HSE06 hybrid DFT predicts that the C$_\text{N}$-C$_\text{B}$ associate in h-BN (at the measured lattice, charge -1, spin 1/2, about C2v symmetry, nucleus: B with 3 N at 1.44 to 1.46 Å, 4.35 Å from the atom with the most spin) (remark: in a test radical the isotropic part was over 25% off the all-electron value) has an isotropic hyperfine parameter a for ¹¹B of 1.78 MHz and an axial part b of the boron-11 hyperfine tensor (where A∥ = a + 2b) of 1.05 MHz.